According to PET-MAD-S 1.6 (machine-learned potential), Ca4ZrPd5 [P4/mmm, tetragonal] has a polycrystalline shear modulus in the Voigt-Reuss-Hill approximation of 26.37 GPa, an E_Hill of 70.15 GPa, a single-crystal elastic constant C11 of 103.1 GPa, a single-crystal elastic constant C12 of 62.96 GPa, a single-crystal elastic constant C13 of 46.88 GPa and a single-crystal elastic constant C33 of 101.8 GPa.
At the HSEsol level, NaAuC2 [P4/mmm, tetragonal] shows a polycrystalline shear modulus in the Voigt-Reuss-Hill approximation of 26.09 GPa, an E_Hill of 67.04 GPa and a Poisson's ratio (Voigt–Reuss–Hill average) of 0.285.